Calculated properties

| Crystal | Case | Theory | Remark | Mean N-Si bond length to the surface [Å] | Average Bader partial charge of the largest surface-bound fragment of a molecule [e] | Change in the surface-normal dipole moment per cell compared with the uninhibited surface, positive if its positive end is on the vacuum side [e Å] |
|---|---|---|---|---|---|---|
| a-Si3N4 surface bearing 4.3 NH2 groups and 4.3 NH groups per nm² | full inhibitor layer of pyrrole (bound by pyrrole → C4H4N* + H*, opening a bond of the surface), 1.16 nm² surface unit cell, packing density 1.7 molecules/nm² | r2SCAN+rVV10 | one more molecule would fit; one patch of a glass that a learned potential made; sensitive to the site; the slab has a lower form; this layer may not form | 1.76 | -0.83 | -0.35 |
| a-SiO2 slab with 4.1 surface OH per nm² | full inhibitor layer of FC6H4NH2 (bound by FC6H4NH2 + OH* → C6H5NF* + H2O), 1.45 nm² surface unit cell, packing density 3.4 molecules/nm² | r2SCAN+rVV10 | one patch of a glass that a learned potential made; the full layer is unfavourable at 200 °C and 100 Pa; the slab has a lower form; this layer may not form | 1.70 | -0.79 | -0.28 |